DFT results

Q: What does a mean-field microkinetic model on optB88-vdW//rev-vdW-DF2 (worse than guessing on published processes) give for the thermal ALD cycle RhCl3 / purge / SiH4 / purge for Rh on Rh(111) (doses: 10 Pa for 2 s then 100 Pa for 10 s, with 5 s purges) (remark: this model missed its lab check; some by-products' volatility is assumed; self-limited growth)?
A: The net per-cycle Rh growth at 300 °C is 18 atoms/nm².